First-principles data

hydroxylated m-HfO$_{2}$($\bar{1}$11) with 2.3 terminal and 2.3 bridging OH groups per nm², band of the bend of OH bonded to Hf (one mode per cell) at the reacting site before the step O-H* + ZnEt2 → O-ZnEt* + C2H6, slab model with a cell area of 1.3 nm² by rev-vdW-DF2 (remark: not checked against measurements) => infrared intensity (per cell, field normal to the surface) 24 km/mol
reaction AlCpI2* → AlI2* + (Cp)* on Al-terminated γ-TiAl(110) by RPBE//rev-vdW-DF2 (remark: this method puts whole depositions too far uphill) => reaction energy (each species adsorbed separately) -0.48 eV